Simulation summary

compound, space group, system, functional, remark, result
methylated amorphous SiO2 with 2.8 Si-CH3/nm² and 1.4 OH/nm² (model of SiOCH), -, "bis(ethylcyclopentadienyl)ruthenium adsorbed on a full inhibitor layer of tris(dimethylamino)(methyl)silane (bound by SiMe(NMe2)3 + H* → SiC5H15N2* + C2H7N; 0.7 per nm²), slab cell with a surface area of 1.45 nm²", transition-state theory on r2SCAN+rVV10, not checked against measurements; one patch of a glass that a learned potential made; the slab may have a lower form; with estimated vibrations, Arrhenius desorption activation energy of the intact molecule at 250 °C 0.60 eV; log10 of the pre-exponential factor for molecular desorption in s⁻¹ at 250 °C 18.2; common logarithm of k_des in s⁻¹ for the molecularly adsorbed species leaving intact at 150 °C 11.1; common logarithm of k_des in s⁻¹ for the molecularly adsorbed species leaving intact at 250 °C 12.5
L21 GaNi2Sc, -, -, DFT-PBEsol, not checked against measurements, "ρ₀ × λ, isotropic constant electron mean free path 8.64 ×10⁻¹⁶ Ω m²"
Al3Ru2, I4/mmm, "fluorine in an interstitial position, energetically preferred site, F with 3 Al and 1 Ru neighbors", DFT-r2SCAN, -, shortest F-Al interatomic distance 1.72 angstrom; shortest F-Ru interatomic distance 2.22 angstrom; d(F–nearest ideal Al site) 1.28 angstrom
bromine–lead neutral-atom pair in isolation, -, "zero of energy at infinitely separated atoms, lowest electronic state obtained", scalar-relativistic LDA, "not checked against measurements; lacks spin-orbit coupling, which matters here", pair potential V(r) at r = 1.8 Å 5.399 eV; pair potential V(r) at r = 2 Å -0.441 eV; pair potential V(r) at r = 2.2 Å -3.023 eV; pair potential V(r) at r = 2.4 Å -3.994 eV
ZnGaInO4, P2/m, "nitrogen in an interstitial position, no cation disorder, net spin moment 2 μB in charge state +1 and 1 μB in charge state 0, charge state +1 being a metastable configuration", HISS, one charge is never the lowest (negative U); such values missed their lab check, "reorganization energy in charge state +1, from the optimized geometry of charge state 0 1.45 eV; Huang–Rhys factor S for relaxation in charge state +1 from the geometry of charge state 0 45; ħΩ (charge +1, +1/0 configuration coordinate) 29 meV; reorganization energy in charge state 0, from the optimized geometry of charge state +1 1.61 eV; Huang–Rhys factor S for relaxation in charge state 0 from the geometry of charge state +1 46; ħΩ (charge 0, +1/0 configuration coordinate) 32 meV"
HCOOH* dissociation to COOH* + H* on CO/Rh(111) with 9.9 CO species/nm², -, lateral cell area: 1.01 nm², RPBE//rev-vdW-DF2, not checked against measurements, ΔE_rxn (species adsorbed separately) 0.69 eV
the gas-phase dissociative electron attachment e⁻ + RuH(PF3)2 → Ru(PF3)2⁻ + H, -, -, B2GP-PLYP-D3(BJ)//ωB97X-D3(BJ), not checked against measurements, thermochemical threshold at 0 K 0.61 eV
CH2OH* → HCHO* + H* on Ir(111), -, -, optB88-vdW//rev-vdW-DF2, not checked against measurements, ΔE_rxn (species adsorbed separately) 0.03 eV